Simulation summary

formula, symmetry, method, result
triclinic ordered Sn0.5Ge0.5Te1.5S0.5, P1, PET-MAD-S 1.6+D3(BJ) (machine-learned potential), polycrystalline shear modulus in the Voigt-Reuss-Hill approximation 12.58 GPa; Young's modulus E in the Hill approximation 31.04 GPa; Γ-point frequency of the computational cell's topmost phonon branch 354.1 cm⁻¹; ν (Hill average) 0.234; longitudinal wave velocity of the polycrystalline aggregate 2.650 km/s; transverse wave speed c_T in a polycrystalline solid 1.562 km/s
Ti6CoSe2, P-62m, SevenNet-l3i5 (machine-learned potential), polycrystalline shear modulus in the Voigt-Reuss-Hill approximation 33.05 GPa; Young's modulus E in the Hill approximation 89.25 GPa; elastic stiffness coefficient c11 138.9 GPa; elastic stiffness coefficient c12 92.69 GPa; elastic stiffness coefficient c13 80.20 GPa; elastic stiffness coefficient c33 116.9 GPa
Ti3MoCo2Si2Ge, Pm, SevenNet-0 (machine-learned potential), polycrystalline shear modulus in the Voigt-Reuss-Hill approximation 40.01 GPa; Young's modulus E in the Hill approximation 110.8 GPa; Γ-point frequency of the computational cell's topmost phonon branch 412.0 cm⁻¹; ν (Hill average) 0.385; longitudinal wave velocity of the polycrystalline aggregate 5.764 km/s; transverse wave speed c_T in a polycrystalline solid 2.496 km/s
orthorhombic Pd4AgHg2, Immm, SevenNet-l3i5 (machine-learned potential), polycrystalline shear modulus in the Voigt-Reuss-Hill approximation 32.69 GPa; Young's modulus E in the Hill approximation 90.26 GPa; Γ-point frequency of the computational cell's topmost phonon branch 165.3 cm⁻¹; mixing energy relative to Pd4Ag3 and Pd4Hg3 in the Immm structure -28.61 meV atom⁻¹; ν (Hill average) 0.381; longitudinal wave velocity of the polycrystalline aggregate 3.637 km/s
orthorhombic CrCo5, Amm2, MEAM (force field), polycrystalline shear modulus in the Voigt-Reuss-Hill approximation 67.68 GPa; Young's modulus E in the Hill approximation 182.5 GPa; ν (Hill average) 0.348; longitudinal wave velocity of the polycrystalline aggregate 5.800 km/s; transverse wave speed c_T in a polycrystalline solid 2.799 km/s; θ_D from elastic constants 419.8 K
orthorhombic LiGe2As3, Imm2, PET-MAD-S 1.6 (machine-learned potential), polycrystalline shear modulus in the Voigt-Reuss-Hill approximation 24.05 GPa; Young's modulus E in the Hill approximation 61.78 GPa; ν (Hill average) 0.284; longitudinal wave velocity of the polycrystalline aggregate 4.204 km/s; transverse wave speed c_T in a polycrystalline solid 2.308 km/s; θ_D from elastic constants 268.9 K
hexagonal Zr4GeC2S, P-6m2, PET-OMAD-S (machine-learned potential), polycrystalline shear modulus in the Voigt-Reuss-Hill approximation 95.83 GPa; Young's modulus E in the Hill approximation 236.8 GPa; elastic stiffness coefficient c11 254.7 GPa; elastic stiffness coefficient c12 87.01 GPa; elastic stiffness coefficient c13 96.23 GPa; elastic stiffness coefficient c33 278.3 GPa
ZrTi3Co4Ge4, Pm, PET-OMat-S (machine-learned potential), polycrystalline shear modulus in the Voigt-Reuss-Hill approximation 74.04 GPa; Young's modulus E in the Hill approximation 191.3 GPa; Γ-point frequency of the computational cell's topmost phonon branch 301.3 cm⁻¹; mixing energy relative to ZrCoGe and TiCoGe in the Pnma structure 8.184 meV atom⁻¹; ν (Hill average) 0.292; longitudinal wave velocity of the polycrystalline aggregate 5.856 km/s
orthorhombic FrHO, Cmc2_1, HSE, polycrystalline shear modulus in the Voigt-Reuss-Hill approximation 5.44 GPa; Young's modulus E in the Hill approximation 13.39 GPa; ν (Hill average) 0.231; longitudinal wave velocity of the polycrystalline aggregate 1.566 km/s; transverse wave speed c_T in a polycrystalline solid 0.926 km/s; θ_D from elastic constants 110.8 K
cubic SrSnF6, Fm-3m, GGA-PBEsol, polycrystalline shear modulus in the Voigt-Reuss-Hill approximation 19.08 GPa; Young's modulus E in the Hill approximation 50.87 GPa; elastic stiffness coefficient c11 133.7 GPa; elastic stiffness coefficient c12 9.32 GPa; elastic stiffness coefficient c44 6.14 GPa
tetragonal HfIr5Al4, P4/mmm, PET-OMat-S (machine-learned potential), polycrystalline shear modulus in the Voigt-Reuss-Hill approximation 107.5 GPa; Young's modulus E in the Hill approximation 278.1 GPa; elastic stiffness coefficient c11 398.4 GPa; elastic stiffness coefficient c12 116.6 GPa; elastic stiffness coefficient c13 152.6 GPa; elastic stiffness coefficient c33 377.7 GPa
Zr3RhGa5, P-62m, PET-OMat-S (machine-learned potential), polycrystalline shear modulus in the Voigt-Reuss-Hill approximation 57.94 GPa; Young's modulus E in the Hill approximation 149.3 GPa; elastic stiffness coefficient c11 171.7 GPa; elastic stiffness coefficient c12 79.59 GPa; elastic stiffness coefficient c13 95.55 GPa; elastic stiffness coefficient c33 176.8 GPa
tetragonal Y2SiGeO7, P4_3, HSE, polycrystalline shear modulus in the Voigt-Reuss-Hill approximation 65.89 GPa; Young's modulus E in the Hill approximation 172.4 GPa; mixing energy relative to Y2Ge2O7 and Y2Si2O7 in the P43212 structure 0.921 meV atom⁻¹; ν (Hill average) 0.308; longitudinal wave velocity of the polycrystalline aggregate 7.130 km/s; transverse wave speed c_T in a polycrystalline solid 3.752 km/s
tetragonal BeCdHg2Te4, I-4, MACE-MPA-0 (machine-learned potential), polycrystalline shear modulus in the Voigt-Reuss-Hill approximation 15.19 GPa; Young's modulus E in the Hill approximation 40.22 GPa; Γ-point frequency of the computational cell's topmost phonon branch 422.2 cm⁻¹; mixing energy relative to BeCd3Te4 and BeHg3Te4 in the I-42m structure -0.530 meV atom⁻¹; ν (Hill average) 0.324; longitudinal wave velocity of the polycrystalline aggregate 2.991 km/s
orthorhombic ordered CdSe0.2Te0.8, Imm2, PET-OMat-S (machine-learned potential), polycrystalline shear modulus in the Voigt-Reuss-Hill approximation 13.87 GPa; Young's modulus E in the Hill approximation 36.85 GPa; ν (Hill average) 0.329; longitudinal wave velocity of the polycrystalline aggregate 3.152 km/s; transverse wave speed c_T in a polycrystalline solid 1.593 km/s; θ_D from elastic constants 162.6 K
tetragonal ordered SrSe0.75Te0.25, I4/mmm, HSE, polycrystalline shear modulus in the Voigt-Reuss-Hill approximation 26.77 GPa; Young's modulus E in the Hill approximation 65.92 GPa; elastic stiffness coefficient c11 93.13 GPa; elastic stiffness coefficient c12 14.18 GPa; elastic stiffness coefficient c13 14.57 GPa; elastic stiffness coefficient c33 94.99 GPa
monoclinic YScSe2O6F2, Pm, SevenNet-0 (machine-learned potential), polycrystalline shear modulus in the Voigt-Reuss-Hill approximation 22.77 GPa; Young's modulus E in the Hill approximation 60.98 GPa; Γ-point frequency of the computational cell's topmost phonon branch 820.5 cm⁻¹; mixing energy relative to YSeO3F and ScSeO3F in the P21/m structure 17.18 meV atom⁻¹; ν (Hill average) 0.339; longitudinal wave velocity of the polycrystalline aggregate 5.034 km/s
tetragonal RbMgAgTe2, I-4m2, SevenNet-0 (machine-learned potential), polycrystalline shear modulus in the Voigt-Reuss-Hill approximation 5.44 GPa; Young's modulus E in the Hill approximation 14.16 GPa; elastic stiffness coefficient c11 32.13 GPa; elastic stiffness coefficient c12 7.87 GPa; elastic stiffness coefficient c13 6.06 GPa; elastic stiffness coefficient c33 13.11 GPa
Zn2Si2As3P, C2, GGA-PBEsol, polycrystalline shear modulus in the Voigt-Reuss-Hill approximation 46.84 GPa; Young's modulus E in the Hill approximation 117.4 GPa; mixing energy relative to ZnSiP2 and ZnSiAs2 in the I-42d structure 3.557 meV atom⁻¹; ν (Hill average) 0.254; longitudinal wave velocity of the polycrystalline aggregate 5.649 km/s; transverse wave speed c_T in a polycrystalline solid 3.246 km/s
monoclinic K2MgGeS4, C2, SevenNet-l3i5 (machine-learned potential), polycrystalline shear modulus in the Voigt-Reuss-Hill approximation 8.74 GPa; Young's modulus E in the Hill approximation 23.49 GPa; ν (Hill average) 0.343; longitudinal wave velocity of the polycrystalline aggregate 3.980 km/s; transverse wave speed c_T in a polycrystalline solid 1.945 km/s; θ_D from elastic constants 216.2 K
orthorhombic Pt5NiCu6, Immm, PET-OMat-S (machine-learned potential), polycrystalline shear modulus in the Voigt-Reuss-Hill approximation 56.36 GPa; Young's modulus E in the Hill approximation 153.4 GPa; ν (Hill average) 0.361; longitudinal wave velocity of the polycrystalline aggregate 4.218 km/s; transverse wave speed c_T in a polycrystalline solid 1.966 km/s; θ_D from elastic constants 277.3 K
monoclinic Ta2VO6, C2/m, SevenNet-l3i5 (machine-learned potential), polycrystalline shear modulus in the Voigt-Reuss-Hill approximation 56.10 GPa; Young's modulus E in the Hill approximation 144.9 GPa; ν (Hill average) 0.291; longitudinal wave velocity of the polycrystalline aggregate 5.135 km/s; transverse wave speed c_T in a polycrystalline solid 2.787 km/s; θ_D from elastic constants 393.8 K
monoclinic SrPbZr3O8, Cm, MACE-MPA-0 (machine-learned potential), polycrystalline shear modulus in the Voigt-Reuss-Hill approximation 33.39 GPa; Young's modulus E in the Hill approximation 89.56 GPa; Γ-point frequency of the computational cell's topmost phonon branch 588.8 cm⁻¹; mixing energy relative to Sr2Zr3O8 and Pb2Zr3O8 in the C2/m structure -0.930 meV atom⁻¹; ν (Hill average) 0.341; longitudinal wave velocity of the polycrystalline aggregate 5.019 km/s
hexagonal ordered Ti2CS0.5Se0.5, P-6m2, PET-OMat-S (machine-learned potential), polycrystalline shear modulus in the Voigt-Reuss-Hill approximation 121.4 GPa; Young's modulus E in the Hill approximation 293.7 GPa; elastic stiffness coefficient c11 311.8 GPa; elastic stiffness coefficient c12 83.38 GPa; elastic stiffness coefficient c13 101.8 GPa; elastic stiffness coefficient c33 322.1 GPa
Sc6AlGaO, F-43m, SevenNet-0 (machine-learned potential), polycrystalline shear modulus in the Voigt-Reuss-Hill approximation 31.76 GPa; Young's modulus E in the Hill approximation 86.94 GPa; Γ-point frequency of the computational cell's topmost phonon branch 344.7 cm⁻¹; mixing energy relative to Sc6Ga2O and Sc6Al2O in the Fm-3m structure -2.012 meV atom⁻¹; ν (Hill average) 0.368; longitudinal wave velocity of the polycrystalline aggregate 6.331 km/s
monoclinic ordered Pt3Si0.25Ge0.75, Cm, PET-OMat-S (machine-learned potential), polycrystalline shear modulus in the Voigt-Reuss-Hill approximation 43.59 GPa; Young's modulus E in the Hill approximation 121.5 GPa; Γ-point frequency of the computational cell's topmost phonon branch 347.1 cm⁻¹; mixing energy relative to Pt3Si and Pt3Ge in the C2/m structure 2.540 meV atom⁻¹; ν (Hill average) 0.394; longitudinal wave velocity of the polycrystalline aggregate 3.797 km/s
tetragonal Al2CS, I-42d, GGA-PBEsol, polycrystalline shear modulus in the Voigt-Reuss-Hill approximation 66.64 GPa; Young's modulus E in the Hill approximation 168.0 GPa; elastic stiffness coefficient c11 174.5 GPa; elastic stiffness coefficient c12 85.41 GPa; elastic stiffness coefficient c13 90.62 GPa
SrAl2Ge2O8, P-3, GGA-PBEsol, polycrystalline shear modulus in the Voigt-Reuss-Hill approximation 34.93 GPa; Young's modulus E in the Hill approximation 92.57 GPa; elastic stiffness coefficient c11 153.4 GPa; elastic stiffness coefficient c12 76.99 GPa; elastic stiffness coefficient c13 53.79 GPa
monoclinic Tl3AsSe2S, Cm, PET-OMAD-S (machine-learned potential), polycrystalline shear modulus in the Voigt-Reuss-Hill approximation 6.50 GPa; Young's modulus E in the Hill approximation 17.81 GPa; Γ-point frequency of the computational cell's topmost phonon branch 330.1 cm⁻¹; mixing energy relative to Tl3AsSe3 and Tl3AsS3 in the R3m structure 1.752 meV atom⁻¹; ν (Hill average) 0.370; longitudinal wave velocity of the polycrystalline aggregate 2.023 km/s
tetragonal YScIn2N4, I-4m2, PET-OMAD-S (machine-learned potential), polycrystalline shear modulus in the Voigt-Reuss-Hill approximation 93.48 GPa; Young's modulus E in the Hill approximation 236.3 GPa; elastic stiffness coefficient c11 266.7 GPa; elastic stiffness coefficient c12 90.35 GPa; elastic stiffness coefficient c13 123.0 GPa; elastic stiffness coefficient c33 304.2 GPa
tetragonal V5B2C, I4/mcm, PET-OMAD-S (machine-learned potential), polycrystalline shear modulus in the Voigt-Reuss-Hill approximation 183.2 GPa; Young's modulus E in the Hill approximation 444.2 GPa; elastic stiffness coefficient c11 546.8 GPa; elastic stiffness coefficient c12 91.43 GPa; elastic stiffness coefficient c13 150.2 GPa; elastic stiffness coefficient c33 441.2 GPa
ZnCdSn2O6, R32, MACE-MPA-0 (machine-learned potential), polycrystalline shear modulus in the Voigt-Reuss-Hill approximation 69.12 GPa; Young's modulus E in the Hill approximation 181.1 GPa; Γ-point frequency of the computational cell's topmost phonon branch 681.8 cm⁻¹; ν (Hill average) 0.310; longitudinal wave velocity of the polycrystalline aggregate 6.040 km/s; transverse wave speed c_T in a polycrystalline solid 3.169 km/s